First-principles data

| compound | symmetry | functional | computed lowest direct band-gap energy E_dir [eV] |
|---|---|---|---|
| KMg4P3 | P4/mmm, tetragonal | LDA | 1.288 |